| crystal | symmetry | case | theory | remark | result |
|---|---|---|---|---|---|
| VCo2Ga3 | P4/mmm | (110) surface, 3.9 Å film | r2SCAN meta-GGA | - | work function 4.52 eV |
| FePd2Zn | P4/mmm | (110) facet, t_film = 3.9 Å | PBEsol+DMFT | - | largest lasting moment of a d shell in the paramagnet 2.912 μB; largest instantaneous moment of a d shell 2.985 μB |
| RuPdPtO6 | P312 | - | DFT-LDA | doubtful: it includes the strain energy of another functional's geometry | formation energy -0.79 eV/atom |
| theta-Al2O3 | - | Cr_{Al} (6-fold site), sublattice concentration 1/12 | GAM | doubtful: differences from other cells or methods may come from unequal k-meshes, smearings or other settings | largest spin moment on one atom 2.969 μB |